Calculated properties

VCr3Si4 [#146], +2.4% biaxial strain in the (0001) plane, other dimensions held
functional: PET-OMat-S (machine-learned potential)
E_strain: 17.35 meV/atom
⟨σ∥⟩ (tension positive): 8.843 GPa

SiGe3O8 [#71], -3% biaxial strain in the (001) plane
functional: DFT-PBEsol
E_strain: 40.05 meV/atom
⟨σ∥⟩ (tension positive): -24.66 GPa

ZrBr4 [#13], -3% biaxial strain in the (001) plane
functional: r2SCAN+D3(BJ)
E_strain: 5.302 meV/atom
⟨σ∥⟩ (tension positive): -0.800 GPa

8H-SiC, +1% uniaxial strain along [1-100]
functional: DFT-PBE
E_strain: 1.460 meV/atom
applied uniaxial stress (σ > 0 for tension): 4.514 GPa

Bi2RuFeO6 [#146], +2% biaxial strain in the (0001) plane
functional: PET-OMat-S (machine-learned potential)
E_strain: 6.851 meV/atom
⟨σ∥⟩ (tension positive): 4.141 GPa

In3GaSe3S, two-dimensional (2D) nanosheet, +2.4% biaxial strain in its plane
functional: DFT (LDA)
E_strain: 8.725 meV/atom
mean in-plane stress (σxx + σyy)/2 (negative in compression): 1.776 N/m

AgCuNiSn [#25], +3% uniaxial strain along [001]
functional: PET-OMat-S (machine-learned potential)
E_strain: 2.761 meV/atom
applied uniaxial stress (σ > 0 for tension): 1.813 GPa

GeSi3 [#156], +1.6% uniaxial strain along [0001], other dimensions held
functional: MACE-MPA-0 (machine-learned potential)
E_strain: 3.151 meV/atom
applied uniaxial stress (σ > 0 for tension): 2.946 GPa

SnSiO4 [#65], +2.4% biaxial strain in the (010) plane
functional: revTPSS
E_strain: 22.85 meV/atom
⟨σ∥⟩ (tension positive): 15.47 GPa

Ta10Ge3Si3 [#42], +2.4% uniaxial strain along [100], other dimensions held
functional: MACE-MPA-0 (machine-learned potential)
E_strain: 11.45 meV/atom
applied uniaxial stress (σ > 0 for tension): 9.101 GPa

Hf3ZrSe8 [#12], -2.4% biaxial strain in the (100) plane
functional: PET-OMat-S+D3(BJ) (machine-learned potential)
E_strain: 12.07 meV/atom
⟨σ∥⟩ (tension positive): -3.318 GPa

MgZn2O3 [#156], +2.4% biaxial strain in the (0001) plane, other dimensions held
functional: PET-MAD-S 1.6 (machine-learned potential)
E_strain: 13.09 meV/atom
⟨σ∥⟩ (tension positive): 7.078 GPa

Ba2TiSnO6 [P4/mmm], +1.5% biaxial strain in the (001) plane
functional: DFT-PBE
E_strain: 5.209 meV/atom
⟨σ∥⟩ (tension positive): 4.057 GPa

trigonal Te [P3121], +1.2% uniaxial strain along [1-100]
functional: MACE-MPA-0+D3(BJ) (machine-learned potential)
remark: doubtful: it relaxed to a cell whose proportions differ from the given one's by over 8%
E_strain: 0.278 meV/atom
applied uniaxial stress (σ > 0 for tension): 0.233 GPa

MnS [#166], +1.5% biaxial strain in the (10-10) plane
functional: CHGNet 0.3.0 (machine-learned potential)
E_strain: 2.379 meV/atom
⟨σ∥⟩ (tension positive): 1.304 GPa

Hf2P [#189], +3% biaxial strain in the (0001) plane
functional: MACE-MPA-0 (machine-learned potential)
E_strain: 23.47 meV/atom
⟨σ∥⟩ (tension positive): 6.701 GPa

ZnHgSSe [#25], +1.5% biaxial strain in the (001) plane
functional: SCAN
E_strain: 2.923 meV/atom
⟨σ∥⟩ (tension positive): 1.025 GPa

GeSiCSn [#31], +2% uniaxial strain along [001], other dimensions held
functional: MACE-MPA-0 (machine-learned potential)
E_strain: 2.844 meV/atom
applied uniaxial stress (σ > 0 for tension): 2.395 GPa

GaAlB2N4 [#156], -3% biaxial strain in the (0001) plane
functional: PET-MAD-S 1.6 (machine-learned potential)
E_strain: 30.53 meV/atom
⟨σ∥⟩ (tension positive): -20.59 GPa

SrCuSb [#194], +2% uniaxial strain along [0001], other dimensions held
functional: DFT-PBE
E_strain: 1.980 meV/atom
applied uniaxial stress (σ > 0 for tension): 1.212 GPa

GeSe, two-dimensional (2D) nanosheet, -1.5% biaxial strain in its plane
functional: DFT (LDA)
E_strain: 4.640 meV/atom
mean in-plane stress (σxx + σyy)/2 (negative in compression): -1.259 N/m

MgCu2Se2 [P-4m2], -0.5% uniaxial strain along [100]
functional: PBE+D3(BJ)
E_strain: 0.115 meV/atom
applied uniaxial stress (σ > 0 for tension): -0.350 GPa

Al2O3 [#148], -1% uniaxial strain along [0001]
functional: rigid-ion Morse (force field)
E_strain: 0.893 meV/atom
applied uniaxial stress (σ > 0 for tension): -3.325 GPa

Zn6S5Se [#156], +0.75% biaxial strain in the (0001) plane
functional: Stillinger-Weber (force field)
E_strain: 0.804 meV/atom
⟨σ∥⟩ (tension positive): 0.853 GPa

wurtzite CdSe, -3% uniaxial strain along [0001]
functional: bond-order (force field)
E_strain: 5.145 meV/atom
applied uniaxial stress (σ > 0 for tension): -2.042 GPa

FeNiB2 [#31], +2.4% biaxial strain in the (001) plane
functional: PET-MAD-S 1.6 (machine-learned potential)
E_strain: 12.55 meV/atom
⟨σ∥⟩ (tension positive): 10.59 GPa

Sn2STe [#6], +0.75% biaxial strain in the (010) plane
functional: DFT-PBE
E_strain: 0.525 meV/atom
⟨σ∥⟩ (tension positive): 0.344 GPa

InTe [#160], +2.4% biaxial strain in the (0001) plane
functional: PBE+D3(BJ)
E_strain: 6.355 meV/atom
⟨σ∥⟩ (tension positive): 1.302 GPa

LaFe3Si2 [#191], -2.4% biaxial strain in the (0001) plane
functional: DFT-PBE
remark: doubtful
E_strain: 12.89 meV/atom

In3GaPAs3 [#25], -3% biaxial strain in the (001) plane, other dimensions held
functional: DFT-PBEsol
E_strain: 21.02 meV/atom
⟨σ∥⟩ (tension positive): -4.591 GPa

Sn2SeTe [#123], +1.5% biaxial strain in the (100) plane
functional: MACE-MPA-0 (machine-learned potential)
E_strain: 2.962 meV/atom
⟨σ∥⟩ (tension positive): 1.032 GPa

WMoS3Se [P3m1], -0.75% biaxial strain in the (0001) plane
functional: PBE+D3(BJ)
E_strain: 1.973 meV/atom
⟨σ∥⟩ (tension positive): -2.147 GPa